First-principles data

Within MACE-MPA-0+D3(BJ) (machine-learned potential), CuAs7PS7Br [P21/c, No. 14] is found to have an enthalpy of formation of -0.22 eV/atom.
Within MACE-MPA-0 (machine-learned potential), CrTi2MoN4 [P3m1] is found to have an enthalpy of formation of -0.93 eV/atom.
Within r2SCAN+rVV10, indium copper oxide (InCu3O2) [Cmce, No. 64] is found to have an enthalpy of formation of -0.51 eV/atom.
Within MS2, CuAgGa4As2Te4 [C222, No. 21] (remark: doubtful: it includes the strain energy of another functional's geometry) is found to have an enthalpy of formation of -0.25 eV/atom.
Within PET-OMat-S (machine-learned potential), titanium carbide (Ti3C) [Immm, No. 71] is found to have an enthalpy of formation of -0.45 eV/atom.
Within HSE06, AgCo2NiF8 [Cmmm] (remark: not the ground state; doubtful: it includes the strain energy of another functional's geometry) is found to have an enthalpy of formation of -2.15 eV/atom.
Within r2SCAN+D3(BJ), a two-dimensional structure of hafnium tantalum selenide (HfTaSe) [P4/nmm, No. 129] (layer count 1) is found to have an enthalpy of formation of -0.79 eV/atom.
A two-dimensional structure of HfTaS3Se [Pm, No. 6] (layer count 1) was studied in PET-OMat-S (machine-learned potential) (remark: doubtful: it includes the strain energy of another functional's geometry), where its enthalpy of formation equals -1.24 eV/atom.
shandite-type Rh3In2S2 was studied in PBEsol, where its enthalpy of formation equals -0.56 eV/atom.
Within HSE06, Ti2Ir2SiGe [Pmn21] is found to have an enthalpy of formation of -1.00 eV/atom.
potassium lithium oxide (KLi7O4) [P-43m, No. 215] was studied in PBEsol+D3(BJ) (remark: doubtful: it includes the strain energy of another functional's geometry), where its enthalpy of formation equals -1.68 eV/atom.
Within PBEsol, Sr3CaPt2Cu2Al8 [Cm, No. 8] is found to have an enthalpy of formation of -0.55 eV/atom.
Within PBEsol, AgAu3In4Sn4 [P-43m] is found to have an enthalpy of formation of -0.17 eV/atom.
Ga6N2P3As [Cm, No. 8] was studied in PET-OMat-S+D3(BJ) (machine-learned potential), where its enthalpy of formation equals -0.29 eV/atom.
Within PET-OMAD-S+D3(BJ) (machine-learned potential), a sheet of Hf3TiS4Se4 [Cm] (1 layer) is found to have an enthalpy of formation of -1.28 eV/atom.
calcium manganese fluoride (CaMnF6) [C2/m, No. 12] was studied in HSE06, where its enthalpy of formation equals -3.10 eV/atom.